| compound | space group | system | method | surface energy [J m-2] |
|---|---|---|---|---|
| (10-11)-oriented AlB2-type NbB₂ surface | P6/mmm | - | r²SCAN | 1.8 |
| (101)-oriented NiCu₂Al₆ surface | I4/mmm | nonmagnetic calculation | r²SCAN | 1.6 |